[PET-MAD-S 1.6+D3(BJ) (machine-learned potential)] Cs2MgSnTe4 in I-42m: frequency of the lowest Γ-point optical mode (negative values denote imaginary frequencies) = 43.35 1/cm